First-principles data

When Ga₆SbIO₁₄F₂ in P1, #1 is calculated with optB86b-vdW, the density ρ is 6.08 g/cc and the decomposition energy (negative if stable) is 28 meV atom⁻¹.
We ran DFT-r2SCAN on Ti₂Re₂Rh₂AlSi₂(110) in I4/mmm, #139 (slab: large) and found that its adsorption energy of H₂O calculated with the r²SCAN functional is -0.93 eV, its adsorption energy of NH₃ calculated with the r²SCAN functional is -1.22 eV and its ΔE_ad(H₂O) − ΔE_ad(NH₃) from DFT with r²SCAN is 0.29 eV.
We ran DFT-r2SCAN on Ba₂Mo₂O₃(O₂)F₈ in P1, #1 and found that its density ρ is 4.69 g/cc and its cohesive energy per atom is 5.05 eV atom⁻¹.
When CsCu₂TaTe₂S₂ in Ama2, #40 is calculated with r2SCAN+rVV10, the E_f is -0.79 eV atom⁻¹.
When CaCu₁₆Be₇SnSi₇Te₃₂ in P4̄2m, #111 is calculated with HSEsol, the total magnetic moment per atom is 0.00 μB per atom.
We ran r2SCAN+rVV10 on KMgAs in P4/nmm and found that its total magnetic moment per atom is 0.00 μB per atom.
When HfZr₃Ti₅(101̄3) in P6̄m2, #187 is calculated with DFT-r2SCAN (remark: on the ZrTi2 side of (10−13), next to Zr), the energy barrier for dissociating gaseous CH₄ on the surface (r²SCAN) is 0.20 eV and the DFT-r2SCAN transition-state energy for bond cleavage in CH₄ is 0.20 eV.
We ran DFT-r2SCAN on Nb₂CoAl₃ in Cmcm, #63 and found that its total magnetic moment per atom is 0.00 μB per atom.
When V₃O₇ in P2₁/c, #14 is calculated with r2SCAN+U, the density ρ is 2.88 g/cc and the decomposition energy (negative if stable) is 5 meV atom⁻¹. In the lab, V3O7 (C2/c) shows a density of 3.61 g/cm³.
We ran DFT-HSE06 on InSe in Pnnm and found that its theoretical min. direct gap is 1.88 eV and its theoretical band gap including spin-orbit coupling is 1.24 eV. When InSe (rhombohedral, R3m) is measured, the smallest direct gap is 1.35 eV. When InSe (ε and β) is measured, the band gap is 1.25 eV (298 K, direct, approximate).
We ran DFT-r2SCAN on Be₈Ge₈BiP₁₅(111) in P1, #1 (remark: may be polar) and found that its surface energy σ is 1.12 J/m^2.
We ran DFT-r2SCAN on Sr₆Cr₂Ge₃MoO₁₈ in P3̄m1, #164 and found that its shear modulus μ is 118 GPa and its Young modulus is 290 GPa.
When LiThCu₄ in Cmmm, #65 is calculated with DFT-r2SCAN, the cell volume per atom is 15.5 Å^3/atom.
When Rb₂CdO₂ in I4/mmm, #139 is calculated with DFT-r2SCAN, the density ρ is 4.31 g/cc, the decomposition energy (negative if stable) is 48 meV atom⁻¹ and the cohesive energy per atom is 2.85 eV atom⁻¹.
When CsBaSr₂Ge₄ in Cmm2, #35 is calculated with DFT-r2SCAN, the E_f is -0.54 eV atom⁻¹.
We ran DFT-HSE06 on ZnBe₃Se₄ in Pmm2, #25 and found that its theoretical band gap is 3.35 eV.
When Ir7Be4Si3 in R-3m is calculated with DFT-r2SCAN, the shear modulus μ is 146 GPa and the Young modulus is 376 GPa.
We ran DFT-r2SCAN on RbSc₁₅O₄ in P3̄m1, #164 and found that its density ρ is 3.43 g/cc, its decomposition energy (negative if stable) is 69 meV atom⁻¹, its cohesive energy per atom is 4.84 eV atom⁻¹ and its electronic DOS g(E_F) is 0.54 per eV per atom.
When Sr₂TiGeO₆(101) in P4/mmm, #123 is calculated with DFT-r2SCAN, the VBM depth below vacuum is 5.50 eV.
We ran optB86b-vdW on In₃O₄F in P3̄, #147 and found that its theoretical min. direct gap is 1.35 eV.
When CaIn₂Se₄ in R3̄m, #166 (temperature: 300, doping: 20) is calculated with r2SCAN with spin-orbit coupling, the electron conductivity effective mass m*_c (n = 10²⁰ cm⁻³, T = 300 K) is 0.24 m_0, the n-type PF_max (300 K, τ = 10 fs) is 1.5 μW/(cm K²), the (S²σ)_max for electron doping along the highest-PF axis (CRTA, τ = 10 fs, T = 300 K) is 1.6 μW/(cm K²), the hole m*_cond at p = 10²⁰ cm⁻³ and 300 K is 1.07 m_0, the (S²σ)_max for hole doping (CRTA, τ = 10 fs, T = 300 K) is 3.4 μW/(cm K²) and the (S²σ)_max for hole doping along the highest-PF axis (CRTA, τ = 10 fs, T = 300 K) is 5.2 μW/(cm K²).
We ran DFT-r2SCAN on TeClF5 in P1 and found that its clamped-ion permittivity ε_∞ computed with the r2SCAN functional is 2.18.
When Cs₂SrF₄ in Cmce, #64 is calculated with r2SCAN+rVV10, the cell volume per atom is 23.4 Å^3/atom.
When PbLa6O4(PO4)4 in P-1 is calculated with DFT-HSE06 (remark: without LO-TO splitting), the highest phonon wavenumber at q = 0 (without LO–TO splitting) is 1112 cm-1.
When CsYH₄ in P4/nbm, #125 is calculated with DFT-r2SCAN, the total magnetic moment per atom is 0.00 μB per atom.
When BaSrAg₄Si₂S₈(010) in P222, #16 is calculated with r2SCAN+rVV10, the surface energy σ is 0.53 J/m^2.
When Cs₃Ti₈O₁₆ in C2/m, #12 is calculated with DFT-r2SCAN, the area-averaged γ of the equilibrium crystal shape (ECS) is 0.29 J/m^2, the area fraction of the dominant facet family in the Wulff shape is 64 %, the particle flatness (Wulff model) is 4.02, the elongation of the Wulff shape is 1.64, the particle sphericity from the Wulff construction is 0.60 and the formation energy of a 5-nanometer particle is -3.009 eV atom⁻¹.
When BaScGa(101̄1) in P6̄2m, #189 is calculated with DFT-PBEsol, the work function is 2.84 eV.
When Li₂BaSrGa₂N₄ in P2₁, #4 is calculated with DFT-r2SCAN, the E_f is -0.68 eV atom⁻¹.
When CoSi₄ in I4/mmm, #139 is calculated with DFT-r2SCAN, the density ρ is 4.08 g/cc, the decomposition energy (negative if stable) is 130 meV atom⁻¹, the cohesive energy per atom is 4.79 eV atom⁻¹ and the electronic DOS g(E_F) is 0.22 per eV per atom.
We ran DFT-r2SCAN on pyrochlore Gd₂Hf₂O₇ and found that its density ρ is 8.90 g/cc, its decomposition energy (negative if stable) is -1 meV atom⁻¹ and its cohesive energy per atom is 7.49 eV atom⁻¹.
When Mn₃Si₂O(PO₄)₆ in P3̄1c, #163 is calculated with r2SCAN+U, the density ρ is 2.87 g/cc and the decomposition energy (negative if stable) is 10 meV atom⁻¹.